Y6FeSn2 (space group P-62m), (10-10) surface, 13.9 Å thick layer by DFT-PBEsol => magnetization M 0.03 μB/atom
Pt2Ni3 (space group I4/mmm) by DFT-r2SCAN => magnetization M 0.61 μB/atom
vanadium(IV) oxide(R), (101) surface, 4.8 Å thick layer by DFT-r2SCAN => magnetization M 0.33 μB/atom
TlCrO2Cl2 (space group Pmm2), sheet, 2 layers by LDA+U => magnetization M 0.50 μB/atom
CrPdP (space group P-62m), (10-10) surface, 5.5 Å thick layer by DFT-r2SCAN => magnetization M 1.16 μB/atom
FeRh4Si2 (space group R-3m), (0001) surface, 13.3 Å thick layer by DFT-PBEsol => magnetization M 0.62 μB/atom
ScFeSi (space group I4/mmm), (100) surface, 3.8 Å thick layer by DFT-HSE06 => magnetization M 0.57 μB/atom
MnPt2Se6 (space group C2/m) by rev-vdW-DF2+U => magnetization M 0.34 μB/atom
VWMoGe6 (space group Fmm2), (100) surface, 9.3 Å thick layer by DFT-PBEsol => magnetization M 0.11 μB/atom
Fe6Co5Ni (space group P-3m1), (10-10) surface, 10.3 Å thick layer by SOGGA => magnetization M 2.16 μB/atom
Co4Pd2PtMn2 (space group C2/m) by HISS => magnetization M 1.86 μB/atom
CoIn2Cu2 (space group Fmmm) by DFT-PBEsol => magnetization M 0.26 μB/atom
CoNi2Sn4 (space group C2/m), (110) surface, 3.8 Å thick layer by HSE03 (remark: doubtful) => magnetization M 0.30 μB/atom
hexagonal gadox, (10-11) surface, 8.9 Å thick layer by DFT-r2SCAN => magnetization M 2.80 μB/atom
Mn4RhCo3 (space group I4/mmm), (100) surface, 8.1 Å thick layer by DFT-r2SCAN => magnetization M 2.50 μB/atom
FeRhPdZn (space group F-43m), (110) surface, 8.4 Å thick layer by DFT-HSE06 => magnetization M 1.05 μB/atom
Sr2UNiO6 (space group Fm-3m) by LDA+U => magnetization M 0.20 μB/atom
Cr3CoTe8 (space group C2/m) by r2SCAN+rVV10 => magnetization M 0.66 μB/atom
Sc3Ir2Co (space group P-3m1), (10-10) surface, 11.6 Å thick layer by SOGGA => magnetization M 0.04 μB/atom
CuO2Br, (11-20) slab, roughly 9 angstroms thick, using the ordered phase's crystallographic axes, outermost copper atoms replaced by cobalt by DFT-PBEsol => magnetization M 0.24 μB/atom
vanadyl dibromide (space group Immm), freestanding sheet, 1-layer by DFT (LDA) => magnetization M 0.25 μB/atom
Rh7Co2 (space group P-31m), (0001) surface, 12.8 Å thick layer by DFT-PBEsol (remark: not the ground state) => magnetization M 0.61 μB/atom
NbFeGe (space group Pnma), (010) surface, 9.5 Å thick layer by r2SCAN+rVV10 => magnetization M 0.77 μB/atom
LiVTiSe4 (space group Cm), (010) surface, 3.5 Å thick layer by DFT-PBEsol => magnetization M 0.29 μB/atom
HfVO4 (space group P21/c), (001) surface, 14.6 Å thick layer by DFT-HSE06 => magnetization M 0.17 μB/atom
In2CrAlO6 (space group R3) by OFR2 => magnetization M 0.30 μB/atom
Rh2Co3 (space group R-3m), (10-11) surface, 4.5 Å thick layer by PBEsol+SOC => magnetization M 1.43 μB/atom
Rh3Ni (space group Pm-3m), (111) surface, 8.6 Å thick layer by DFT-r2SCAN (remark: doubtful) => magnetization M 0.71 μB/atom
ErAgSi (space group P-62m) by DFT-HSE06 => magnetization M 1.01 μB/atom
Mn3B4 (space group Immm), (100) surface, 7.3 Å thick layer by HSE03 => magnetization M 1.25 μB/atom
Ba2CuP2O8 (space group C2/m) by DFT-HSE06 (remark: not the ground state) => magnetization M 0.08 μB/atom
PbRuTeO6 (space group P312), (11-20) surface, 10.5 Å thick layer by DFT-PBEsol => magnetization M 0.11 μB/atom